Computed values

| formula | case | functional | remark | film energy relative to the polar orthorhombic phase (Pca2_1) film [meV per formula unit] |
|---|---|---|---|---|
| ZrO2 with the antipolar Pbca structure | pinned to the (101) surface mesh of the polar phase at -3% biaxial strain, own lowest-energy film orientation | HSE06 on r²SCAN+rVV10 geometries | not checked against measurements | -21.6 |